Calculated properties

RbPtPaS3 (Cmcm) by r2SCAN+rVV10 => per-atom electron population of the occupied Rb(4p) states 6.0, occupied Rb 4p band centre relative to the VBM -11.43 eV, per-atom electron population of the occupied Pt(5d) states 8.8, occupied Pt 5d band centre relative to the VBM -3.08 eV, per-atom electron population of the occupied Pa(6d) states 2.9, per-atom electron population of the occupied Pa(5f) states 1.7
Mo₃Ta₂ (P4/mmm) by r2SCAN => per-atom electron population of the occupied Ta(5d) states 3.9, centroid of the occupied Ta 5d PDOS (EF = 0) -2.16 eV, per-atom electron population of the occupied Mo(4d) states 5.3, centroid of the occupied Mo 4d PDOS (EF = 0) -2.25 eV